First-principles data

compound, symmetry, system, theory, remark, mean electron mass [electron masses]
C₂H₉N₁₁O₈, C2/c, at 0.5 gigapascals, DFT-LDA, doubtful, 5.52
Ga₃In₃S₂Te₄, Cm, -, r2SCAN+D3(BJ), -, 0.33
ZnCd₂Se₂Te, P3m1, -, r2SCAN meta-GGA, -, 0.10
C₆HBr₂N₃O₆, C2, -, HSE06+D3, doubtful, 4.01
SnZnRb₂Te₄, I4̄2m, "ε = -1.5% along [001], all other strain components zero", GLLB-SC, -, 0.35
OsLiCsO₄, I4̄, -, vdW-DF3-opt1, -, 7.72
FeBiTe, P21/c, on the lattice of FeSbTe, AM05, doubtful: the gap is so narrow that the bands may be inverted, 0.74
Ag2ZnCl4, Aem2, -, vdW-DF2, -, 0.35
ordered Cd₀.₇₅Hg₀.₂₅Se, Pmm2, -, mBEEF, -, 0.07
C6H6Br2As2O, P-1, -, SOGGA11, doubtful, 2.16
WMoZrO₈, Cm, at 3 gigapascals, DFT (PBEsol), doubtful, 1.09
PtSn₂S₆, P3̄m1, -, rev-vdW-DF2, -, 0.42
C2H6O2S, Cmcm, -, LAK, -, 0.60
CuBC₄N₄, P4̄3m, -, DFT-LDA, -, 2.93
Ba4P2S, Fd-3m, -, r2SCAN meta-GGA, -, 0.48
LiO₂I, C2/c, -, AM05, doubtful: the gap is so narrow that the bands may be inverted, 0.35